First-principles data

decomposition of surface-bound HCOOH to surface-bound CHOH and O on Rh(111) with 9.9 coadsorbed CO per nm², 1.01 nm² cell by harmonic transition-state theory on RPBE//rev-vdW-DF2 (remark: the barrier may be too high, as the path starts above the reactants' lowest state) => base-10 logarithm of the per-site reverse rate constant in s⁻¹ at 300 °C and unit coverages 5.0, decadic logarithm of the reactive sticking coefficient at 300 °C in the absence of blocking by the layer -28.3
conversion of adsorbed TaCl5 and adsorbed AlCl3 into adsorbed AlCl4 and adsorbed TaCl4 on Al-terminated Al3Ta(110) by harmonic transition-state theory on optB88-vdW//rev-vdW-DF2 (remark: the same calculation in rev-vdW-DF2 missed its lab check on barriers; the program warned about an electronic state; close to its periodic image, so may depend on the cell's size; the barrier may be too low, as DFT didn't follow the whole path) => base-10 logarithm of the per-site reverse rate constant in s⁻¹ at 300 °C and unit coverages 0.1
the reaction MoOCl4* → MoOCl3* + Cl* on Mo(110) precovered with 23.2 B per nm², 1.12 nm² cell by harmonic transition-state theory on optB88-vdW//rev-vdW-DF2 (remark: the same calculation in rev-vdW-DF2 missed its lab check on clean surfaces' barriers) => base-10 logarithm of the per-site reverse rate constant in s⁻¹ at 300 °C and unit coverages -2.6, common logarithm of the reaction probability per molecule striking the surface from the gas at 300 °C 0.0
reaction CuI* → Cu* + I* on Al-terminated θ-CuAl2(001) precovered with 10.9 Al per nm², 1.46 nm² cell by harmonic transition-state theory on r2SCAN+rVV10//rev-vdW-DF2 (remark: the same calculation in rev-vdW-DF2 missed its lab check on clean surfaces' barriers; the saddle has no imaginary mode on a rigid slab) => base-10 logarithm of the per-site reverse rate constant in s⁻¹ at 300 °C and unit coverages 7.0, common logarithm of the reaction probability per molecule striking the surface from the gas at 300 °C 0.0
reaction Mo((CH3)3CN)* → Mo* + (CH3)3CN* on Mo/N-terminated β-Mo2N(001) by harmonic transition-state theory on r2SCAN+rVV10//rev-vdW-DF2 (remark: the same calculation in rev-vdW-DF2 missed its lab check on barriers; the barrier may be too low, as DFT didn't follow the whole path) => base-10 logarithm of the per-site reverse rate constant in s⁻¹ at 300 °C and unit coverages 8.6
the reaction cyclo[CH(SiI2)CHCHCHCH]* → cyclo[CH(SiI)CHCHCHCH]* + I* on Si-terminated NbSi2(10-12) by harmonic transition-state theory on rev-vdW-DF2 (remark: this method missed its lab check on barriers) => base-10 logarithm of the per-site reverse rate constant in s⁻¹ at 300 °C and unit coverages 8.6
reaction AlCpI2* → AlI2* + (Cp)* on Al/Co-terminated CoAl(110) by harmonic transition-state theory on optB88-vdW//rev-vdW-DF2 (remark: the same calculation in rev-vdW-DF2 missed its lab check on barriers; a bond is so stretched that an adsorbate may be little more than its pieces; the barrier may be far too high, as the path may not begin at the reactant's lowest pose; only an estimate, as no saddle converged) => base-10 logarithm of the per-site reverse rate constant in s⁻¹ at 300 °C and unit coverages 9.4
NH* + O* → OH* + N* on an Si-terminated tetragonal-phase MoSi$_{2}$(112) slab by harmonic transition-state theory on optB88-vdW//rev-vdW-DF2 (remark: the same calculation in rev-vdW-DF2 missed its lab check on barriers; the surface itself rearranges) => base-10 logarithm of the per-site reverse rate constant in s⁻¹ at 300 °C and unit coverages 7.3
elementary step SiH$_{2}$Cl$_{2}$* → SiH$_{2}$Cl* + Cl* on the Si-terminated (111) surface of CoSi$_{2}$ at a preadsorbed Si coverage of 16.1 nm⁻², 1.12 nm² cell by harmonic transition-state theory on RPBE//rev-vdW-DF2 => base-10 logarithm of the per-site reverse rate constant in s⁻¹ at 300 °C and unit coverages -2.0, common logarithm of the reaction probability per molecule striking the surface from the gas at 300 °C -14.0
the reaction TiF4* + AlH2* → AlH2F* + TiF3* on Al-terminated Al3Ti(110) by harmonic transition-state theory on r2SCAN+rVV10//rev-vdW-DF2 (remark: the same calculation in rev-vdW-DF2 missed its lab check on barriers; may include the slab's own magnetism; the saddle has no imaginary mode on a rigid slab) => base-10 logarithm of the per-site reverse rate constant in s⁻¹ at 300 °C and unit coverages 10.4
the reaction Ru(PF2)2(PF3)* → Ru(PF2)(PF3)* + PF2* on Ru(0001) by harmonic transition-state theory on optB88-vdW//rev-vdW-DF2 (remark: the same calculation in rev-vdW-DF2 missed its lab check on barriers) => base-10 logarithm of the per-site reverse rate constant in s⁻¹ at 300 °C and unit coverages 8.0
surface dissociation step SiCl$_{3}$I* + * → SiCl$_{2}$I* + Cl* on Ni/Si-terminated NiSi(111) by harmonic transition-state theory on RPBE//rev-vdW-DF2 => base-10 logarithm of the per-site reverse rate constant in s⁻¹ at 300 °C and unit coverages -6.2, common logarithm of the reaction probability per molecule striking the surface from the gas at 300 °C -13.8